{"compound": "YNi3Ga4", "space_group": "P4/mmm", "method": "r2SCAN", "shortest Ni–Ni distance [Å]": 2.30, "Ni–Ga nearest-neighbor distance [Å]": 2.42, "Y–Ni nearest-neighbor distance [Å]": 3.05}
{"compound": "Y7GeS5", "space_group": "Cmcm", "method": "r2SCAN", "Y–S nearest-neighbor distance [Å]": 2.70, "Y–Ge nearest-neighbor distance [Å]": 2.88}
{"compound": "intermetallic Ca2Ir2In", "space_group": "Immm", "method": "r2SCAN", "shortest Ir–Ir distance [Å]": 2.49, "Ir–In nearest-neighbor distance [Å]": 2.72, "Ca–Ir nearest-neighbor distance [Å]": 3.06}
{"compound": "intermetallic Ba2Pt4Zn3In", "space_group": "P-4m2", "method": "r2SCAN", "Pt–Zn nearest-neighbor distance [Å]": 2.58, "Pt–In nearest-neighbor distance [Å]": 2.69, "Ba–Zn nearest-neighbor distance [Å]": 3.38}
{"compound": "CaRhIr2B2 (calcium rhodium iridium boride)", "space_group": "Cmmm", "method": "r2SCAN", "Ir–B nearest-neighbor distance [Å]": 2.18, "Rh–B nearest-neighbor distance [Å]": 2.18, "shortest Ca–Ca distance [Å]": 2.92}
{"compound": "Na6H5F", "space_group": "C2/m", "method": "r2SCAN", "Na–F nearest-neighbor distance [Å]": 2.33, "Na–H nearest-neighbor distance [Å]": 2.37}
{"compound": "MgZr3Rh4", "space_group": "R-3m", "method": "r2SCAN", "Zr–Rh nearest-neighbor distance [Å]": 2.72, "Mg–Rh nearest-neighbor distance [Å]": 2.85}
{"compound": "NbRh2Au", "space_group": "P4/mmm", "method": "r2SCAN", "Nb–Rh nearest-neighbor distance [Å]": 2.75, "Rh–Au nearest-neighbor distance [Å]": 2.75}
{"compound": "PdRhLa2As2O2", "space_group": "P-4m2", "method": "r2SCAN", "La–O nearest-neighbor distance [Å]": 2.40, "Pd–As nearest-neighbor distance [Å]": 2.46, "Rh–As nearest-neighbor distance [Å]": 2.46}
{"compound": "CuCo3P4O16", "space_group": "Pm", "method": "r2SCAN+U", "P–O nearest-neighbor distance [Å]": 1.50, "Cu–O nearest-neighbor distance [Å]": 1.81, "Co–O nearest-neighbor distance [Å]": 1.85}
{"compound": "KLiNpCl6", "space_group": "P-31c", "method": "r2SCAN+rVV10", "Li–Cl nearest-neighbor distance [Å]": 2.57, "Np–Cl nearest-neighbor distance [Å]": 2.61, "K–Cl nearest-neighbor distance [Å]": 3.08}
{"compound": "BaY2Pt9", "space_group": "R-3m", "method": "r2SCAN", "shortest Pt–Pt distance [Å]": 2.65, "Y–Pt nearest-neighbor distance [Å]": 3.09, "Ba–Pt nearest-neighbor distance [Å]": 3.16}
{"compound": "Sr(NH2)2", "space_group": "P21/c", "method": "r2SCAN", "N–H nearest-neighbor distance [Å]": 1.02, "Sr–N nearest-neighbor distance [Å]": 2.61}
{"compound": "La2Rh4PdSb3", "space_group": "P-4m2", "method": "r2SCAN", "Rh–Sb nearest-neighbor distance [Å]": 2.54, "Rh–Pd nearest-neighbor distance [Å]": 2.69, "La–Rh nearest-neighbor distance [Å]": 3.22}
{"compound": "Cs2AgI5 (cesium silver iodide)", "space_group": "Fmmm", "method": "r2SCAN+rVV10", "Ag–I nearest-neighbor distance [Å]": 2.65, "shortest I–I distance [Å]": 2.98, "Cs–I nearest-neighbor distance [Å]": 3.86}
{"compound": "AgMnRhCl6", "space_group": "P-31c", "method": "r2SCAN+U", "Rh–Cl nearest-neighbor distance [Å]": 2.36, "Mn–Cl nearest-neighbor distance [Å]": 2.53, "Ag–Cl nearest-neighbor distance [Å]": 2.74}